| Formula | Symmetry | System | Method | Remark | Surface energy per unit area [J/m^2] |
|---|---|---|---|---|---|
| ordered Ta₀.₅Nb₀.₅W (110) surface | P4/mmm | t_film = 6.8 Å | vdW-DF3-opt1 | doubtful: it includes the strain energy of another functional's geometry | 3.19 |
| YCu4P2 | P42/mnm | (001) surface, 7.5 Å film | PET-OMat-S (machine-learned potential) | - | 1.16 |
| LaZnPS (11-20) surface | R-3m | t_film = 10.8 Å | r²SCAN+SOC | doubtful: it includes the strain energy of another functional's geometry | 0.52 |
| InAl4PAs4 | Cm | (010) surface, 4.0 Å film | DFT-PBEsol | - | 0.64 |